Calculated properties

According to SevenNet-l3i5 (machine-learned potential), a neutral tin-on-lead antisite defect (Sn_{Pb}) (site 1 of 2) in Pb2SnTiO6 (R3m, No. 160) (30-atom cell, from the pure elements) has a defect formation enthalpy ΔHf of 0.4 eV. According to LAK, a neutral zirconium-site vacancy (V_{Zr}) in scheelite-type zirconium orthosilicate (24-atom cell, from the pure elements) (remark: doubtful: it includes the strain energy of another functional's geometry) has a defect formation enthalpy ΔHf of 18.1 eV. At the DFT (LDA) level, a neutral tin-on-germanium antisite defect (Sn_{Ge}) (site 4 of 4) in SnGe4STe4 (Cm, No. 8) (30-atom cell, from the pure elements) (remark: doubtful: it includes the strain energy of another functional's geometry) shows a defect formation enthalpy ΔHf of -0.5 eV. According to MACE-MPA-0 (machine-learned potential), neutral interstitial oxygen (O_{i}) in rutile-type silicon dioxide (24-atom cell, O-rich) has a defect formation enthalpy ΔHf of 5.4 eV. According to r²SCAN+rVV10, a neutral oxygen-site vacancy (V_{O}) (4-fold site) in ScLaBiFeO6 (R3, No. 146) (30-atom cell, from the pure elements) (remark: not the ground state; doubtful: it includes the strain energy of another functional's geometry) has a defect formation enthalpy ΔHf of 5.0 eV. According to DFT-PBE, a neutral boron-on-gallium antisite defect (B_{Ga}) in GaAl2BN4 (Fmm2, No. 42) (32-atom cell, from the pure elements) has a defect formation enthalpy ΔHf of -0.5 eV. At the PET-MAD-S 1.6 (machine-learned potential) level, a neutral Sn-on-Te antisite in Sn4S4SeTe3 (R3m) (24-atom cell, from the pure elements) shows a defect formation enthalpy ΔHf of 0.7 eV. At the DFT-PBEsol level, a neutral antimony-site vacancy (V_{Sb}) (site 2 of 6) in In3GaAl2Sb6 (Cm, No. 8) (36-atom cell, from the pure elements) (remark: doubtful) shows a defect formation enthalpy ΔHf of 2.5 eV. According to DFT-PBE, a neutral aluminum-site vacancy (V_{Al}) in Ga4AlAs5 (I-4, No. 82) (40-atom cell, from the pure elements) (remark: doubtful: it includes the strain energy of another functional's geometry) has a defect formation enthalpy ΔHf of 3.2 eV. At the MACE-MPA-0+D3(BJ) (machine-learned potential) level, a neutral In vacancy (site 1 of 2) in Mg3In2SiO8 (P1) (28-atom cell, from the pure elements) shows a defect formation enthalpy ΔHf of 8.3 eV. According to DFT-PBE, a neutral Sn-on-S antisite in shandite-type Ni3Sn2S2 (R-3m) (28-atom cell, from the pure elements) has a defect formation enthalpy ΔHf of 1.6 eV. At the WC level, a neutral gallium-on-antimony antisite defect (Ga_{Sb}) (next to 2 Ga and 2 In) in In2GaAlSb4 (P-4m2, No. 115) (32-atom cell, from the pure elements) (remark: doubtful: it includes the strain energy of another functional's geometry) shows a defect formation enthalpy ΔHf of 1.1 eV. According to WC, neutral hydrogen at an interstitial site (H_{i}) in LiGaSiO4 (C2/m, No. 12) (28-atom cell, from the pure elements) (remark: doubtful: it includes the strain energy of another functional's geometry) has a defect formation enthalpy ΔHf of 2.4 eV. At the DFT-r2SCAN level, a neutral carbon-site vacancy (V_{C}) in TaNbC (P3m1, No. 156) (27-atom cell, from the pure elements) shows a defect formation enthalpy ΔHf of 3.2 eV. At the PET-OMat-S (machine-learned potential) level, a neutral Ta vacancy in Ta2NbSi6 (C222) (36-atom cell, from the pure elements) shows a defect formation enthalpy ΔHf of 3.8 eV. According to DFT-PBE, a neutral molybdenum-site vacancy (V_{Mo}) in WMoGeSi3 (P4mm, No. 99) (24-atom cell, from the pure elements) has a defect formation enthalpy ΔHf of 3.3 eV. According to DFT-PBE, a neutral W vacancy (site 1 of 4) in W4S3Se5 (P3m1) (36-atom cell, from the pure elements) (remark: doubtful: it includes the strain energy of another functional's geometry) has a defect formation enthalpy ΔHf of 4.8 eV. At the rVV10 level, a neutral tungsten-site vacancy (V_{W}) (site 1 of 4) in W4S5Se3 (Cm, No. 8) (24-atom cell, from the pure elements) (remark: doubtful: it includes the strain energy of another functional's geometry) shows a defect formation enthalpy ΔHf of 4.7 eV. At the DFT-PBE level, a neutral oxygen-site vacancy (V_{O}) (6-fold site) in Ba3SrTa2O9 (P-3m1, No. 164) (30-atom cell, from the pure elements) (remark: doubtful: it includes the strain energy of another functional's geometry) shows a defect formation enthalpy ΔHf of 6.3 eV. According to vdW-DF-C09, a neutral selenium-site vacancy (V_{Se}) (site 1 of 3) in Zn6S2Se3Te (P3m1, No. 156) (36-atom cell, from the pure elements) (remark: doubtful: it includes the strain energy of another functional's geometry) has a defect formation enthalpy ΔHf of 3.4 eV. At the SevenNet-l3i5 (machine-learned potential) level, a neutral oxygen-site vacancy (V_{O}) (site 2 of 2) in In2GaAlO6 (R3, No. 146) (40-atom cell, from the pure elements) shows a defect formation enthalpy ΔHf of 4.8 eV. According to SevenNet-l3i5 (machine-learned potential), a neutral zirconium-site vacancy (V_{Zr}) in HZO (Cmmm, No. 65) (24-atom cell, from the pure elements) has a defect formation enthalpy ΔHf of 16.0 eV. At the PBEsol+D3 level, a neutral germanium-site vacancy (V_{Ge}) (site 5 of 6) in SnGe3 (Pmn21, No. 31) (32-atom cell, Sn-rich) (remark: doubtful: it includes the strain energy of another functional's geometry) shows a defect formation enthalpy ΔHf of 1.7 eV. At the DFT-r2SCAN level, a neutral tellurium-on-selenium antisite defect (Te_{Se}) in Ge4SSeTe2 (Pm, No. 6) (under -1.5% of biaxial strain in the (010) plane (on the ordered crystal's own axes), 32-atom cell, from the pure elements) (remark: doubtful: it includes the strain energy of another functional's geometry) shows a defect formation enthalpy ΔHf of 0.5 eV. At the PET-MAD-S 1.6 (machine-learned potential) level, a neutral strontium-site vacancy (V_{Sr}) in SrAg2 (Imma, No. 74) (24-atom cell, Sr-rich) shows a defect formation enthalpy ΔHf of 2.4 eV. According to optB88-vdW, a neutral sulfur-site vacancy (V_{S}) (site 1 of 5) in a sheet of Sc4SeS5 (30-atom cell, from the pure elements) (remark: doubtful: it includes the strain energy of another functional's geometry) has a defect formation enthalpy ΔHf of 3.6 eV. According to DFT-PBE, neutral interstitial selenium (Se_{i}) in NaCl-type calcium selenide (32-atom cell, Se-rich) (remark: doubtful: it includes the strain energy of another functional's geometry) has a defect formation enthalpy ΔHf of 3.1 eV. According to PET-OMat-S (machine-learned potential), a neutral nitrogen-on-aluminum antisite defect (N_{Al}) (site 2 of 2) in ScAl2N3 (P3m1, No. 156) (24-atom cell, from the pure elements) has a defect formation enthalpy ΔHf of 8.6 eV. At the SevenNet-0 (machine-learned potential) level, a neutral oxygen-site vacancy (V_{O}) (site 1 of 2) in GaAl3O6 (R3, No. 146) (40-atom cell, from the pure elements) shows a defect formation enthalpy ΔHf of 5.9 eV. At the rSCAN level, a neutral silicon-site vacancy (V_{Si}) (next to 4 Si) in Si7Ge (P-43m, No. 215) (32-atom cell, Ge-rich) (remark: doubtful: it includes the strain energy of another functional's geometry) shows a defect formation enthalpy ΔHf of 4.0 eV. At the DFT-PBEsol level, a neutral titanium-site vacancy (V_{Ti}) in titania (P6422, No. 181) (27-atom cell, O-rich) shows a defect formation enthalpy ΔHf of 5.1 eV. At the DFT-PBE level, a neutral calcium-site vacancy (V_{Ca}) in calcium sulphide (R-3m, No. 166) (under +1.2% of biaxial strain in the (111) plane, 32-atom cell, Ca-rich) shows a defect formation enthalpy ΔHf of 7.2 eV.